Simulation summary

| formula | space group | system | method | result |
|---|---|---|---|---|
| L12 Pt3Ga | Pm-3m | on the lattice of Pt3Al | GGA-PBEsol | mean distance to the nearest neighbour 2.738 Å; mean distance from the Ga site to its 12 nearest neighbours 2.738 Å |
| CoMnSr2O6 | P4/mmm | +3.6% shear strain between [100] and [001] | GGA-PBE | mean distance to the nearest neighbour 2.061 Å; shortest distance from Co to its first shell of neighbours 1.902 Å; longest distance from Co to its first shell of neighbours 1.992 Å |
| SnHfSrBaO6 | Pmmm | +1.6% uniaxial strain along [010], other dimensions held | r²SCAN | mean distance to the nearest neighbour 2.235 Å; shortest distance from O to its first shell of neighbours 2.066 Å; longest distance from O to its first shell of neighbours 2.082 Å |
| wurtzite GaSb | P63mc | on the lattice of AlSb | GGA-PBE | mean distance to the nearest neighbour 2.695 Å; mean distance from the Ga site to its 4 nearest neighbours 2.698 Å |
| Li2TiMoO6 | R3 | on the lattice of Li2ZrMoO6 | GGA-PBEsol | mean distance to the nearest neighbour 1.898 Å; mean distance from the Ti site to its 6 nearest neighbours 2.010 Å |
| Ni3Sb | Fm-3m | on the lattice of Ni3Al | GGA-PBE | mean distance to the nearest neighbour 2.455 Å; mean distance from the Sb site to its 8 nearest neighbours 2.455 Å |
| NbSeS | - | two-dimensional crystal | GGA-PBE | mean distance to the nearest neighbour 2.523 Å; height between the outermost atoms 3.488 Å; lattice constant a 5.891 Å; mean distance from the Nb site to its 6 nearest neighbours 2.549 Å |
| TaMo2 | Fmmm | +1.5% biaxial strain in the (001) plane, other dimensions held | GGA-PBE | mean distance to the nearest neighbour 2.741 Å; shortest distance from Mo to its first shell of neighbours 2.710 Å; longest distance from Mo to its first shell of neighbours 3.263 Å |
| Ag2Ga2SeSTe2 | - | sheet | GGA-PBE | mean distance to the nearest neighbour 2.570 Å; height between the outermost atoms 3.982 Å; lattice constant a 3.670 Å; lattice constant b 8.040 Å; mean distance from the Ag site to its 4 nearest neighbours 2.735 Å |
| MgCO3 | R-3c | on the lattice of MgSiO3 | GGA-PBEsol | mean distance to the nearest neighbour 1.444 Å; mean distance from the C site to its 6 nearest neighbours 2.015 Å |
| GeSiO4 | I41md | +1% biaxial strain in the (001) plane, other dimensions held | GGA-PBEsol | mean distance to the nearest neighbour 1.794 Å; shortest distance from Ge to its first shell of neighbours 1.874 Å; longest distance from Ge to its first shell of neighbours 1.904 Å |
| ZrCu | Pm-3m | +2% biaxial strain in the (111) plane, other dimensions held | GGA-PBEsol | mean distance to the nearest neighbour 2.793 Å; shortest distance from Cu to its first shell of neighbours 2.793 Å; longest distance from Cu to its first shell of neighbours 2.843 Å |
| CoAsO3 | R3c | +3% biaxial strain in the (0001) plane, other dimensions held | GGA-PBEsol | mean distance to the nearest neighbour 1.924 Å; longest distance from O to its first shell of neighbours 1.973 Å |
| AlBi3N4 | P-43m | on the lattice of Y3AlN4 | GGA-PBE | mean distance to the nearest neighbour 2.038 Å; mean distance from the Bi site to its 4 nearest neighbours 2.318 Å |
| VSSe | - | two-dimensional crystal, +1% biaxial strain in its plane | GGA-PBE | mean distance to the nearest neighbour 2.389 Å; height between the outermost atoms 3.150 Å; shortest distance from V to its first shell of neighbours 2.331 Å; longest distance from V to its first shell of neighbours 2.538 Å |
| Ta2O5 | Pmm2 | -3.6% uniaxial strain along [010], other dimensions held | GGA-PBEsol | mean distance to the nearest neighbour 1.924 Å; shortest distance from O to its first shell of neighbours 1.921 Å; longest distance from O to its first shell of neighbours 2.101 Å |